DFT results

- SnZrSe2Te2 in #156: r2SCAN+rVV10 min. optical phonon freq. at Γ (imag. as negative) 21.05 1/cm
- AlZn2PdGd in #44: DFT-PBEsol compression modulus 93 GPa
- ZnRa2TeO6 in #225: DFT (r2SCAN) E_form -2.1 eV/atom
- Al5TiY4 in #123: hybrid DFT (HSE06) E_form -0.5 eV/atom
- Ag2Te2S in #12: DFT-PBEsol (remark: without LO-TO splitting) highest phonon wavenumber at q = 0 (without LO–TO splitting) 284 1/cm
- SnHgK2Se4 in #121, ε_biax = -3% in the (001) plane: PET-MAD-S 1.6 (machine-learned potential) strain energy 8.119 meV/atom, mean in-plane normal stress in the tension-positive convention -1.626 GPa
- VTi5 in #189: r2SCAN+rVV10 E_form 0.1 eV/atom
- BiSeCl in R3m: HSE06+D3(BJ) calculated E_g 2.0 eV
- Zn2Cd4Se5Te in #156, under an applied pressure of 1.5 GPa: DFT (r2SCAN) calculated smallest valence-to-conduction band gap at the same k-point 0.346 eV
- Pd8CuCo in #65, under an applied pressure of 3 GPa: EAM (force field) min. optical phonon freq. at Γ (imag. as negative) 87.33 1/cm
- B3N2P in #44: MACE-MPA-0 (machine-learned potential) compression modulus 200 GPa
- MgAgSr2 in #38: BEEF-vdW mean atomic volume 36 Å³ per atom
- Ga5P4As in R3m: AM05 (remark: doubtful) m_e* 0.19 m0
- Sb2Ga2AlN5 in #160: PET-OMat-S (machine-learned potential) stiffness matrix element C11 224.0 GPa, stiffness matrix element C12 112.2 GPa, stiffness matrix element C13 5.93 GPa, stiffness matrix element C33 56.30 GPa, stiffness matrix element C44 -57.28 GPa
- Rb2KInBr4 in P2/m, -1% uniaxial strain along [001]: DFT-PBEsol static k value 10
- Ga2CdSiO6 in #146: MACE-MPA-0 (machine-learned potential) Voigt–Reuss–Hill shear modulus 66.12 GPa, VRH-averaged elastic modulus E 176.5 GPa, stiffness matrix element C11 321.4 GPa, stiffness matrix element C12 166.7 GPa, stiffness matrix element C13 94.37 GPa, stiffness matrix element C33 272.9 GPa
- Ti4Si3Pd in #123: PET-MAD-S 1.6 (machine-learned potential) (remark: without LO-TO splitting) highest phonon wavenumber at q = 0 (without LO–TO splitting) 356 1/cm
- Ba2La4S5O3 in Cm: PBEsol+D3 (remark: doubtful: it includes the strain energy of another functional's geometry) E_form -2.6 eV/atom
- SnCuRhMg in #216: hybrid DFT (HSE06) DOS within ~0.2 eV of E_F 0.314 states/eV per atom, mean Fermi velocity ⟨v_F⟩ 10.28 10⁵ m/s, Voigt–Reuss–Hill shear modulus 39.96 GPa, VRH-averaged elastic modulus E 108.3 GPa, stiffness matrix element C11 144.6 GPa, stiffness matrix element C12 115.2 GPa
- ordered Al0.5Ga0.5P0.25As0.5Sb0.25 in #1: SevenNet-0+D3(BJ) (machine-learned potential) longitudinal wave speed c_L in a polycrystal 4.853 km/s, shear sound speed (polycrystalline) 2.440 km/s, Debye temperature (elastic) 285.1 K
- Zn3BeSeTeS2 in #25: PET-OMat-S (machine-learned potential) min. optical phonon freq. at Γ (imag. as negative) 55.63 1/cm
- In4Sb3N in P-43m: DFT (r2SCAN) mean atomic volume 29 Å³ per atom
- WSe3 in P21/c: DFT-PBEsol d_avg (Se site to first-shell neighbours) 2.467 angstrom
- Sr2MgSe3 in Immm: WC calculated smallest valence-to-conduction band gap at the same k-point 2.018 eV
- Sr3ZnN2O in P4/mmm: DFT-PBEsol m_e* 0.54 m0
- ordered Zr1.5Ti0.5NbN3 in #156: DFT-PBEsol min. optical phonon freq. at Γ (imag. as negative) 73.24 1/cm
- Al4IrCaSi2 in #123: DFT-PBEsol mean atomic volume 18 Å³ per atom
- Al2NbMo in #123: OFR2 mean atomic volume 16 Å³ per atom
- Cs2RbAs in #225: vdW-DF3-opt1 (remark: without LO-TO splitting) highest phonon wavenumber at q = 0 (without LO–TO splitting) 89 1/cm
- AlPt3 in #225, lattice parameters set to Cu3Al values: optPBE-vdW DOS within ~0.2 eV of E_F 0.487 states/eV per atom, mean Fermi velocity ⟨v_F⟩ 4.666 10⁵ m/s
- AuRbKBr3F in #6: DFT (LDA) (remark: doubtful: it includes the strain energy of another functional's geometry) E_form -1.5 eV/atom
- Ga2AlAs2P in Cm: DFT (r2SCAN) ρ 4.379 g/cc, avg. NN distance r_NN 2.396 angstrom, unit-cell parameter a 20.50 angstrom, lattice parameter b 3.949 angstrom, lattice parameter c 6.506 angstrom, lattice parameter β (conventional cell) 90.02 deg